We ran r2SCAN meta-GGA on aluminum titanium nitride (AlTi$_3$N$_5$) (P6$_3$/mmc) and found that its ΔE$_f$ is -1.39 eV/atom.
We ran r2SCAN meta-GGA on Ag2HfSiO5 (Cmcm) and found that its ΔE$_f$ is -2.27 eV/atom.
When Sn$_2$GeAs$_4$ (R$\bar{3}$) is calculated with r²SCAN+rVV10, the ΔE$_f$ is 0.01 eV/atom.
We ran r²SCAN+rVV10 on intermetallic CaAgBi (F$\bar{4}$3m) and found that its ΔE$_f$ is -0.62 eV/atom.